At the r2SCAN molecular dynamics level, one impact of a neutral 25 eV Xe atom on Cl-modified Si(100) (10.2 Cl nm⁻² added to the bare p(2×2) buckled-dimer reconstruction) (incident along the normal, aimed at a point 0.1 Å from the highest Si atom, on a line that passes 1.85 Å from Cl 1.0 Å above the top and 0.10 Å from Si at the top, slab at 0 K) (remark: not checked against measurements; one trajectory, not a mean) shows a broken-bond count in the slab among the atoms that remain, after relaxation of 3 and a count of newly formed bonds among the remaining slab atoms after relaxation of 4.